{"formula": "Mo2SSe2Te", "case": "sheet", "xc": "r²SCAN+D3(BJ)-ATM", "remark": "doubtful", "ionisation energy [eV]": 5.57}
{"formula": "NTaW", "sg": "No. 156", "case": "(11-20) surface, 7.6 Å thin film", "xc": "r2SCAN", "γ_surf [J m⁻²]": 2.38}